Calculated properties

Selenium dissolved at low concentration in NbTi₃C₂ (No. 166) was studied in r²SCAN, where its ΔH_sol(Se on C site) equals -0.80 eV, its solution energy of Se on the C site at saturation equals 2.03 eV and its volume change per Se atom substituting for C equals 10.4 Å^3.